compound  case  theory  remark  ionization potential [eV]
WSeTe  nanosheet, parallel-stacked bilayer with Te in the hollow position  r²SCAN+rVV10  doubtful  5.52